DFT results

Q: What does rev-vdW-DF2 give for an ordered monolayer of the amine C8H19N (R-NH2 → RNH2*, R = octyl) on bare monoclinic ZrO2(001) substrate (packing density 3.73 molecules/nm², 1 per supercell) (remark: this kind of calculation missed its lab check; such tilts were far too large)?
A: The cant angle of the chains from the surface normal is 50 degrees.

Q: What does rev-vdW-DF2 give for an ordered monolayer of the sulfonic acid C4H10O3S (R-SO3H → RSO3* + ½ H2, R = butyl) on pristine (111) facet of Pt (packing density 5 molecules/nm², 1 per supercell) (remark: this kind of calculation missed its lab check; such tilts were far too large; includes a rearrangement of the surface)?
A: The cant angle of the chains from the surface normal is 38 degrees.

Q: What does rev-vdW-DF2 give for an ordered monolayer of the phosphonic acid C18H39O3P (R-PO(OH)2 → RPO3* + H2, R = octadecyl) on bare Ni(111) (3.85 molecules per nm², 1 per cell) (remark: this kind of calculation missed its lab check; such tilts were far too large)?
A: The cant angle of the chains from the surface normal is 46 degrees.